crystal; system; method; remark; minimum energy thermochemically required for the reaction at 0 K [eV]
the gas-phase ion-pair formation e⁻ + TiF4(py) → TiF4⁻ + pyridine⁺ + e⁻; py: pyridine; ωB97M-V//ωB97X-D3(BJ); not checked against measurements; 8.20